GGA-PBEsol gives trigonal HfTi2NbN4 (space group P3m1, #156) a lowest optical phonon at the zone centre (negative if imaginary) of 111.6 cm⁻¹, a resistivity from phonons at 300 K (in the basal plane) of 82.56 μΩ cm, a resistivity from phonons at 300 K (along c) of 19.32 μΩ cm, an electron-phonon coupling constant λ of 0.610 and an electrons' mean free path at 300 K of 3.495 nm. GAM gives cubic LiRh2Ga (space group Fm-3m, #225) a lowest optical phonon at the zone centre (negative if imaginary) of 183.4 cm⁻¹. PET-OMAD-S (machine-learned potential) predicts that orthorhombic Mg4YSc3Ir2 (space group Amm2, #38) (-0.75% biaxial strain parallel to (010)) has a lowest optical phonon at the zone centre (negative if imaginary) of 97.43 cm⁻¹. HSE gives trigonal K2GaO2F (space group P-3m1, #164) a lowest optical phonon at the zone centre (negative if imaginary) of 90.36 cm⁻¹. HSE predicts that orthorhombic ZrPd3Au2 (space group Cmmm, #65) (-1% biaxial strain parallel to (001)) has a lowest optical phonon at the zone centre (negative if imaginary) of 83.30 cm⁻¹. GGA-PBEsol gives tetragonal ordered CdS0.75Se0.25 (space group I4/mmm, #139) a lowest optical phonon at the zone centre (negative if imaginary) of 48.38 cm⁻¹. PET-OMAD-S (machine-learned potential) gives rhombohedral GaAl7N4As4 (space group R3m, #160) a lowest optical phonon at the zone centre (negative if imaginary) of 17.34 cm⁻¹. PET-MAD-S 1.6 (machine-learned potential) predicts that tetragonal La4GeP (space group P4/mmm, #123) has a lowest optical phonon at the zone centre (negative if imaginary) of 37.40 cm⁻¹. PET-OMAD-S (machine-learned potential) gives V2MoSi (space group P42/mmc) a lowest optical phonon at the zone centre (negative if imaginary) of 187.0 cm⁻¹. rVV10 gives trigonal ordered WS0.5Te1.5 (space group P-3m1, #164) a lowest optical phonon at the zone centre (negative if imaginary) of 13.24 cm⁻¹. GGA-PBEsol gives ReSTe (space group F-43m) a lowest optical phonon at the zone centre (negative if imaginary) of 85.35 cm⁻¹. r²SCAN predicts that rhombohedral Cd3S2Se (space group R3m, #160) has a lowest optical phonon at the zone centre (negative if imaginary) of 33.77 cm⁻¹. GGA-PBEsol gives LaYCu2O4 (space group P-3m1) a lowest optical phonon at the zone centre (negative if imaginary) of 33.23 cm⁻¹. GGA-PBEsol gives Ca3PbF8 (space group Pm-3m) (+1.6% biaxial strain in the (001) plane) a lowest optical phonon at the zone centre (negative if imaginary) of 77.21 cm⁻¹, a mean electronic relative permittivity of 2.594, a long-wavelength refractive index (mean over directions) of 1.611 and a birefringence (extraordinary less ordinary index) of -0.011. HSE predicts that tetragonal Sc3GaAlN5 (space group I4mm, #107) (cell parameters taken from Sc3InAlN5) has a lowest optical phonon at the zone centre (negative if imaginary) of -133.1 cm⁻¹. MACE-MPA-0 (machine-learned potential) gives D03 Fe3Ge (+1% biaxial strain parallel to (110)) a lowest optical phonon at the zone centre (negative if imaginary) of 184.2 cm⁻¹.